r2SCAN+rVV10 gives the Fe-Rh-Pd-Al compound Fe2RhPdAl4 in R-3m a density of 6.99 g/cm³, an energy above competing phases of 53 meV/atom, a cohesive energy of 4.97 eV/atom and a states at Fermi level of 0.32 per eV per atom.